{"compound": "reaction SiCl2(CO)(g) + e⁻ → SiCl(CO)⁺(g) + Cl⁻(g) + e⁻", "method": "B2GP-PLYP-D3(BJ)//ωB97X-D3(BJ)", "remark": "not checked against measurements", "thermodynamic threshold (T = 0 K) [eV]": 7.71}
{"compound": "gas-phase reaction TiCp2(OtBu)2 → TiCp2(OH)(OtBu) + Me2C=CH2", "method": "ωB97M-V//PBE0-D3(BJ)", "remark": "not checked against measurements", "ΔH_298K for the reaction [kJ mol⁻¹]": 60.4, "Gibbs free energy of reaction at 298 K and 1 bar [kJ mol⁻¹]": 4, "Gibbs free energy of reaction at 500 K and 1 bar [kJ mol⁻¹]": -36, "Gibbs free energy of reaction at 700 K and 1 bar [kJ mol⁻¹]": -76}
{"compound": "loss of one H atom from adsorbed Mo(OH)Cl4 to the Mo(321) surface, leaving MoOCl4* and H*", "method": "harmonic transition-state theory on r²SCAN+rVV10//rev-vdW-DF2", "remark": "the same calculation in rev-vdW-DF2 missed its lab check on barriers", "log10 of the forward rate coefficient in s⁻¹ at 200 °C": 5.5, "log10 of the forward rate coefficient in s⁻¹ at 300 °C": 6.9, "log10 of the forward rate coefficient in s⁻¹ at 400 °C": 8.0, "common logarithm of the rate constant of the back reaction in s⁻¹ per site, at 300 °C and unit coverages": -3.9}
{"compound": "O/TiN(111) (1 ML in bulk-continuation N sites, 1/3 of the O present as OH)", "system": "C atom (in C6H19N2Si, which has no bond to the surface; bonded to 3 H and Si; C-Si 1.84 Å) of reacted SiMe2(NMe2)2 (turned into C6H19N2Si (with H from the slab, with no bond to the surface)), coverage 1.08 per nm²", "method": "r²SCAN ΔSCF on r²SCAN+rVV10 geometries", "remark": "its lab check passed, but had no case like this; an idealized termination; other products may be lower; the hole is probably overscreened in this small cell; a charge-transfer final state, so the main line may lie higher", "binding energy E_b of the carbon 1s level with respect to the Fermi energy after calibration to one experimental line [eV]": 285.91}
{"compound": "P21/c-phase HfO2 doped with molybdenum (6.25% of cation sites), charge-balanced by cation vacancies (3.12% of cation sites)", "system": "stress-free, one quasi-random Hf29Mo2O64 cell", "method": "PBEsol", "remark": "not checked against measurements", "smallest pseudocubic lattice constant [Å]": 5.090, "second-longest pseudocubic lattice parameter [Å]": 5.169, "longest edge of the pseudocubic cell [Å]": 5.244}
{"compound": "the gas-phase ion-pair formation e⁻ + RhMe(CO)3 → RhMe(CO)2⁻ + CO⁺ + e⁻", "method": "PBE0-D3(BJ)//ωB97X-D3(BJ)", "remark": "not checked against measurements", "thermodynamic threshold (T = 0 K) [eV]": 14.17}
{"compound": "cubic diamond (carbon)", "system": "substitutional molybdenum (Mo_C), charge +1, 1 unpaired electron, no free-carrier scattering, 1e20 defects/cm³", "method": "HSE06 (partly with r²SCAN force constants) + T-matrix and Boltzmann transport", "remark": "the same calculation in r2SCAN missed its lab check on dopants that give free carriers; leaves out scattering by the defect's spin or reorientation; rough, as its electronic state depends on the k-points", "lattice thermal conductivity at 300 K with a boundary scattering length of 20 nm [W/(m·K)]": 60.2, "lattice thermal conductivity at 300 K with a boundary scattering length of 100 nm [W/(m·K)]": 149, "lattice thermal conductivity at 300 K with a boundary scattering length of 1000 nm [W/(m·K)]": 248}
{"compound": "unimolecular decomposition of SiOBr2(g) to SiBr2(g) and O(g)", "method": "B2GP-PLYP-D3(BJ)//ωB97X-D3(BJ)", "remark": "not checked against measurements", "0 K bond dissociation energy [eV]": 5.46}
{"compound": "HBr-covered MgO(100) (0.7 HBr/nm², initially bare)", "system": "1.41 nm² cell", "method": "r²SCAN+rVV10", "mean QTAIM (Bader) atomic charge of added Br bonded to 1 Mg [e]": -0.81, "d_Br-Mg (avg.), added Br bound to 1 Mg [Å]": 2.678}
{"compound": "amorphous In2O3", "system": "O atom (of those within 4 Å) whose 1s level changes most at interstitial H (charge -1)", "method": "HSE06 ΔSCF on r²SCAN geometries", "remark": "not checked against measurements; a learned potential made the glass; without the cell's charged background, about 0.2 eV higher per unit of positive charge; some sites include a lasting rearrangement of the glass; most sites probably have a lower form", "O 1s core-level shift (CLS) averaged over 16 sites and referenced to the mean O binding energy in the defect-free film [eV]": -0.34, "O 1s binding energy minus its mean over O atoms in the defect-free film, lowest of 16 sites [eV]": -0.88, "O 1s core-level shift (CLS) from the mean O 1s BE of the defect-free film, maximum across 16 sites [eV]": 0.09, "mean O 1s binding energy of the 6 sites bound to 3 In minus that of all O atoms in the defect-free film [eV]": -0.53, "mean O 1s binding energy of the 10 sites bound to 4 In minus that of all O atoms in the defect-free film [eV]": -0.23}
{"compound": "SiO2(101) in the α-cristobalite phase functionalized with Si-H groups at 4.9 nm⁻²", "system": "reaction Si-H* + aniline → Si-NHPh* + H2, 1.63 nm² cell, gas at 10 Pa", "method": "transition-state theory on rev-vdW-DF2//r²SCAN+rVV10", "remark": "not checked against measurements", "log10[k_des(product) (s⁻¹)] at 250 °C": 12.0}
{"compound": "reaction Ni(cyclo[CCHCHCHCH])(Cp)* → Ni(Cp)* + cyclo[CCHCHCHCH]* on Al/Ni-terminated NiAl(110)", "method": "RPBE//rev-vdW-DF2", "remark": "the saddle has no imaginary mode on a rigid slab", "intrinsic activation energy of the surface step, from the adsorbed reactant [eV]": 0.33}
{"compound": "cubic titanium phosphide Ti4P3", "space_group": "I-43d", "system": "r2SCAN structure", "method": "PBEsol + Boltzmann transport with a constant mean free path", "remark": "the same calculation in r2SCAN missed its lab check", "ordinary Hall effect (OHE) coefficient at 295 K (weak field, negative for electrons) [×10⁻¹⁰ m³/C]": -3.40}
{"compound": "amorphous indium gallium zinc oxide with an atomic ratio of In:Ga:Zn = 5:1:3", "system": "In atom (bonded to 5 O at 2.09 to 2.18 Å), defect-free, quenched sample 1", "method": "r²SCAN with semicore states", "remark": "such values missed their lab check, which had only other elements; a learned potential made the glass", "¹¹⁵In quadrupole coupling C_Q (eQV_zz/h) [MHz]": 327}
{"compound": "the gas-phase ion-pair formation e⁻ + SeHF → SeH⁺ + F⁻ + e⁻", "method": "B2GP-PLYP-D3(BJ)//ωB97X-D3(BJ)", "remark": "not checked against measurements", "thermodynamic threshold (T = 0 K) [eV]": 9.56}
{"compound": "gaseous RuMeF", "system": "name: fluoro(methyl)ruthenium", "method": "B2GP-PLYP-D3(BJ)//ωB97X-D3(BJ)", "electronic energy of the triplet state with respect to the quintet state [eV]": 0.40}
{"compound": "otherwise clean GaN(10-10) surface", "system": "reaction H* + H* → H2(g) (recombinative desorption) at two bonded surface atoms (Al-H and N-H), 1.32 nm² cell", "method": "r²SCAN+rVV10", "remark": "not checked against measurements", "net reaction energy to the desorbed, separated products [eV]": 1.73, "E_rxn, adsorbed final state, no desorption [eV]": 1.46, "desorption energy of the gaseous product [eV]": 0.27}
{"compound": "2L-HfS2 (antiparallel, AbC AcB → AbC BaC sliding)", "system": "under a vertical pressure of 1 GPa, sites lettered from the bottom, anions in capitals", "method": "LDA", "remark": "not checked against measurements", "shear domain-wall energy per unit length in the FK model [eV/nm]": 0.780, "tensile domain wall energy (Frenkel-Kontorova model) [eV/nm]": 1.213, "width of a tensile domain wall in the Frenkel–Kontorova model [nm]": 6.30}
{"compound": "gaseous WH2F", "system": "name: fluorodihydridotungsten", "method": "ωB97X-D3(BJ)", "zero-point energy E_ZP [eV]": 0.375}
{"compound": "CH2C* on Co/Si-terminated CoSi(100)", "method": "r²SCAN+rVV10//rev-vdW-DF2", "remark": "the same calculation in rev-vdW-DF2 missed its lab check; the slab's lower magnetic state isn't used", "formation energy ΔE_f with respect to gaseous CH4 and H2 [eV]": 2.59}
{"compound": "amorphous HfO2 with 6.7 OH per nm²", "system": "reaction O-H* + HfCp2Cl2 → O-Hf(C5H5)2Cl* + HCl (HfCp2Cl2 = dichlorobis(cyclopentadienyl)hafnium) at a full inhibitor layer of aniline (bound by aniline + OH* → C6H6N* + H2O; 4.2 per nm²), less one molecule per cell,, 1.19 nm² cell, gas at 10 Pa", "method": "transition-state theory on rev-vdW-DF2//r²SCAN+rVV10", "remark": "not checked against measurements; a surface atom is drawn up, over an unknown barrier; from a constrained structure, not a true saddle; one patch of a glass that a learned potential made; with estimated vibrations", "log10 of the net rate per site in s⁻¹ at 150 °C, ignoring competing reactions": -17.0, "log10 of the net rate per site in s⁻¹ at 250 °C, ignoring competing reactions": -13.5, "log10 of the net rate per site in s⁻¹ at 350 °C, ignoring competing reactions": -11.1}
{"compound": "decomposition of adsorbed Al(CH3)Cl to adsorbed AlCl and adsorbed CH3 on the W(110) surface", "method": "rev-vdW-DF2", "remark": "this method puts whole depositions too far uphill; a bond is so stretched that an adsorbate may be little more than its pieces", "ΔE of reaction with adsorbates at infinite separation [eV]": -0.26}
{"compound": "hydroxylated monoclinic ZrO2 (-111) surface with a bridging OH density of 4.5 nm⁻²", "system": "reaction O-H* + Ru(tmm)(CO)3 → O-Ru(CO)3(tmm·H)* (Ru(tmm)(CO)3 = tricarbonyl(trimethylenemethane)ruthenium), 1.33 nm² cell", "method": "rev-vdW-DF2//r²SCAN+rVV10", "remark": "r2SCAN+rVV10 missed its lab check on barriers; a lower path may exist", "transition-state energy relative to the adsorbed state [eV]": 0.97, "TS energy relative to separated reactants [eV]": 0.39}
{"compound": "strontium-doped ZrO2 in the polar Pca2_1 phase, Sr on 6.25% of cation sites with compensating V_O on 3.12% of O sites", "system": "(111) film at 0% biaxial strain, one quasi-random Zr30Sr2O62 cell", "method": "PBEsol", "remark": "not checked against measurements", "average clamped static dielectric constant": 26.9, "static relative permittivity ε_r along the film normal at constant strain": 28.2, "mean high-frequency relative permittivity": 5.36, "static dielectric constant along the long a axis at fixed strain": 23.4, "clamped static relative permittivity along b": 27.5, "static relative permittivity ε_r along the polar c-axis at constant strain": 29.7}